Calculated properties

Q: What does r²SCAN+rVV10 give for the reaction SiH2Cl2(g) → SiHCl2* + H* (dissociative adsorption) at the two atoms of one dimer (bare Ge and bare Ge) on clean Ge(001)-2×1 with −1.5% in-plane biaxial strain (lateral cell area of 2.48 nm²)?
A: The d(Si–Ge) at the TS (bond formed) is 2.63 Å, the d(H–Ge) at the TS (bond formed) is 1.73 Å, the R(Si-H) in the transition-state geometry, bond broken is 1.69 Å and the lower limit of the transition-state imaginary frequency is 84 cm⁻¹.

Task: estimate the r²SCAN+rVV10 result for the reaction SiCl4(g) → SiCl3* + Cl* (dissociative adsorption; SiCl3 goes to the Ge atom and Cl to the Si atom) at neighbouring atoms of two dimers in one row (bare Si and bare Ge) on otherwise H-saturated Si(001)(2×1) (lateral cell area of 2.36 nm²).
Answer: d(Si–Ge) at the TS (bond formed) 2.86 Å, d(Cl–Si) at the TS (bond formed) 3.65 Å, R(Si-Cl) in the transition-state geometry, bond broken 2.07 Å and lower limit of the transition-state imaginary frequency 68 cm⁻¹